With DFT (r2SCAN), we obtain for Cs2AgNbS4 (010) (Fddd) (14.1 Å slab) a surface formation energy of 0.2 J/m^2. With DFT-PBEsol, we obtain for the (10-10) surface of NbCo2 (P63/mmc) (4.1 Å film) a surface formation energy of 2.9 J/m^2. Calculations on half-Heusler ZrIrAs (110) (17.2 Å slab) with DFT-PBEsol yield a surface formation energy of 1.9 J/m^2. Calculations on the (110) surface of RuCo2Al3 (P4/mmm) (6.1 Å film) with DFT-PBEsol yield a surface formation energy of 2.5 J/m^2. With DFT (r2SCAN), we obtain for the (110) surface of SrCaAg2 (P4/mmm) (5.3 Å film) a surface formation energy of 0.6 J/m^2. With DFT (r2SCAN), we obtain for Rh5Pt (110) (P4/mmm) (7.6 Å slab) a surface formation energy of 2.6 J/m^2. With DFT (r2SCAN), we obtain for Hf2Ta2NbC5 (001) (I4/mmm) (11.2 Å slab) a surface formation energy of 1.8 J/m^2. With hybrid DFT (HSE06), we obtain for the (111) surface of Ni2As (Fm-3m) (15.6 Å film) (remark: doubtful: it includes the strain energy of another functional's geometry) a surface formation energy of 0.8 J/m^2. Calculations on the (100) surface of V4NiGa (Cmmm) (5.9 Å film) with DFT-PBEsol yield a surface formation energy of 2.6 J/m^2. With PET-OMAD-S (machine-learned potential), we obtain for SrAu2AgGe (010) (Imm2) (9.0 Å slab) a surface formation energy of 0.8 J/m^2. Calculations on CaPb (110) (P4/mmm) (10.1 Å slab) with DFT (r2SCAN) yield a surface formation energy of 0.5 J/m^2. Calculations on Pt5Zn4Ga (101) (P4/mmm) (8.4 Å slab) with DFT (r2SCAN) (remark: doubtful: it includes the strain energy of another functional's geometry) yield a surface formation energy of 1.6 J/m^2. With DFT (r2SCAN), we obtain for Sc3Te4 (110) (C2/m) (3.9 Å slab) a surface formation energy of 0.5 J/m^2. Calculations on PuOF (100) (P4/nmm) (3.9 Å slab) with SevenNet-l3i5 (machine-learned potential) yield a surface formation energy of 0.5 J/m^2. Calculations on Nb3Pd2 (101) (I4/mmm) (5.5 Å slab) with DFT-PBEsol yield a surface formation energy of 2.5 J/m^2. Calculations on SnSe3 (100) (P21/m) (11.2 Å slab) with hybrid DFT (HSE06) (remark: doubtful: it includes the strain energy of another functional's geometry) yield a surface formation energy of 0.1 J/m^2. Calculations on the (110) surface of Zr6C3O2 (C2/m) (9.4 Å film) with DFT (LDA) (remark: doubtful: it includes the strain energy of another functional's geometry) yield a surface formation energy of 3.0 J/m^2. With PET-OMat-S (machine-learned potential), we obtain for Ag4In (10-11) (R-3m) (10.3 Å slab) a surface formation energy of 0.5 J/m^2. Calculations on BaGeOsO6 (11-20) (P312) (7.7 Å slab) with hybrid DFT (HSE06) yield a surface formation energy of 0.4 J/m^2. Calculations on the (100) surface of BaRhGe3 (I4mm) (6.8 Å film) with DFT (LDA) (remark: doubtful: it includes the strain energy of another functional's geometry) yield a surface formation energy of 1.1 J/m^2. Calculations on the (110) surface of Mg4AgIn5 (P4/mmm) (6.8 Å film) with r2SCAN+SOC (remark: doubtful: it includes the strain energy of another functional's geometry) yield a surface formation energy of 0.6 J/m^2. Calculations on ScPd5Zn4 (110) (P4/mmm) (6.7 Å slab) with DFT-PBEsol yield a surface formation energy of 1.3 J/m^2. Calculations on KBiSSe (11-20) (R3m) (6.2 Å slab) with PET-OMAD-S+D3(BJ) (machine-learned potential) yield a surface formation energy of 0.8 J/m^2. Calculations on Fe3RhCo2 (110) (P4/mmm) (4.0 Å slab) with HISS (remark: doubtful: it includes the strain energy of another functional's geometry) yield a surface formation energy of 2.5 J/m^2.